At the ωB97M-V//r²SCAN+rVV10 level, SiMe2(NMe2)2 adsorbed on bare α-quartz SiO2(0001), closed by siloxane bridges (adsorbed as the whole molecule, 0.70 per square nanometre) (remark: not checked against measurements) shows a ΔE_ads (negative means binding) of -0.58 eV.
According to rev-vdW-DF2//r²SCAN+rVV10, SiMe3(NEt2) adsorbed on amorphous HfO2 with 6.7 OH per nm² (coverage 0.84 per nm², intact) (remark: not checked against measurements; one small patch, and a learned potential made the glass) has a ΔE_ads (negative means binding) of -0.92 eV.
At the rev-vdW-DF2//r²SCAN+rVV10 level, atomic Br adsorbed on fluorinated α-Al2O3(0001), with 15.3 bridging F per nm² (coverage of 0.73 nm⁻²) (remark: not checked against measurements) shows a ΔE_ads (negative means binding) of -0.14 eV and an adsorption energy relative to ½ Br₂ of 1.10 eV.
According to r²SCAN+rVV10, SiMe3(NHSiMe3) adsorbed on Si(100)-(2×1), with one H on each dimer atom (adsorbed as the whole molecule, 0.85 per square nanometre) (remark: not checked against measurements) has a ΔE_ads (negative means binding) of -0.48 eV.